{"formula": "single adatom of W on the Cu(100) substrate capped with one pseudomorphic Zn layer", "xc": "transition-state theory on RPBE with r2SCAN+rVV10's prefactor", "remark": "not checked against measurements; the adatom is metastable, as it's lower once it enters or rearranges the surface; functionals disagree on its spin; the added element's arrangement is assumed; the prefactor is assumed, and may be tenfold off; only a scale, as the barrier is under 3 kT", "exchange frequency per pathway with a surface atom at 25 °C [s⁻¹]": 2.9e+11, "exchange frequency per pathway with a surface atom at 100 °C [s⁻¹]": 4.3e+11, "exchange frequency per pathway with a surface atom at 250 °C [s⁻¹]": 6.8e+11, "exchange frequency per pathway with a surface atom at 400 °C [s⁻¹]": 8.7e+11}